First-principles data

crystal; symmetry; theory; theoretical band gap [eV]
Ti₂W₂AgCu₅; P4mm; BLYP; 0.00
Zr₄CrN₅; R-3m; HSE06; 0.00
Pt₅Al₃; Cmmm; HSE06; 0.00
CdAl₄P₄Te; R3m; HSE06; 0.85